Simulation summary

Calculations on CuNi₄Co₃ [P4mm, no. 99] (-1% strain applied along the [100] axis) with PBE yield a volume of 11.0 Å³ per atom.

Calculations on eta-carbide Co₂W₄C with PBE yield a volume of 12.9 Å³ per atom.

With r2SCAN, we obtain for Ti₂BiKO₆ [Fm3̄m, no. 225] (under an applied pressure of 6 GPa) a volume of 11.4 Å³ per atom.

Calculations on TaV4N5 [R-3m] (at 8 GPa) with rSCAN yield a volume of 8.8 Å³ per atom.